At the HSE06 hybrid DFT level, Si on B's site next to a vacancy of N in BN [F-43m] (charge 0, spin 1, about C3v symmetry, nucleus: B with 4 N at 1.55 to 1.58 Å, 2.65 Å from the atom with the most spin, mean of 6 alike) (remark: in a test radical the isotropic part was over 25% off the all-electron value) shows a smallest-magnitude principal value of the ¹¹B hyperfine tensor of 1.61 MHz, an intermediate-magnitude principal value of A(¹¹B) of 1.77 MHz, a boron-11 HFC principal value (largest in magnitude) of 3.81 MHz and a core-polarization contribution to the ¹¹B isotropic hyperfine coupling constant of 0.05 MHz.